ordered Hf0.5Zr0.5O2 [Pc], silicon dopant on a hafnium site (Si_Hf), polar orthorhombic phase, Hf and Zr in alternate (001) planes, charge -1, spin 1/2, about C1 symmetry, nucleus: Hf with 7 O at 2.11 to 2.26 Å, 3.28 Å from the atom with the most spin; HSE06 hybrid DFT (remark: the isotropic part lacks core polarization); ¹⁷⁷Hf Fermi contact hyperfine interaction: 10.7 MHz; dipolar ¹⁷⁷Hf hyperfine coupling constant T (A∥ = a_iso + 2T): 0.83 MHz
monoclinic hafnium(IV) oxide, vacancy–magnesium complex (V_O–Mg_Hf), charge +1, spin 1/2, on the O site with 3 Hf at a mean 2.08 Å, about C1 symmetry, nucleus: Hf with 7 O at 2.04 to 2.28 Å, 2.28 Å from the atom with the most spin; PBEsol on HSE06 geometries (remark: this charge is never the stable one; the isotropic part lacks core polarization); ¹⁷⁷Hf Fermi contact hyperfine interaction: -13.9 MHz; dipolar ¹⁷⁷Hf hyperfine coupling constant T (A∥ = a_iso + 2T): -0.31 MHz